r²SCAN+rVV10 predicts that Ba$_5$P$_5$Br$_3$ (space group C2/m) has a number of electrons in occupied 5p states per Ba atom of 6.0, a band center ε_5p − E$_F$ of occupied Ba states of -13.81 eV, a number of electrons in occupied 3p states per P atom of 4.2, a number of electrons in occupied 4p states per Br atom of 5.8 and a band center ε_4p − E$_F$ of occupied Br states of -4.39 eV.
r²SCAN+rVV10 gives Ce3 I3 Ir1 (space group I4132) a number of electrons in occupied 5d states per Ce atom of 2.1, a band center ε_5d − E$_F$ of occupied Ce states of -2.80 eV, a number of electrons in occupied 4f states per Ce atom of 1.2, a band center ε_4f − E$_F$ of occupied Ce states of -0.47 eV, a number of electrons in occupied 5d states per Ir atom of 7.9 and a band center ε_5d − E$_F$ of occupied Ir states of -2.88 eV.